DFT results

crystal	space group	functional	average distance from Cl to its 2 nearest neighbors [Å]	average distance from Br to its 2 nearest neighbors [Å]
monoclinic Li$_2$H$_4$O$_2$BrCl	P2$_1$/m	DFT-PBEsol	2.157	2.240
monoclinic Be$_2$Br$_3$Cl	Cm	PBE+D3(BJ)	2.025	2.189
H4MnO2BrCl	Cm	DFT-PBE	2.330	2.304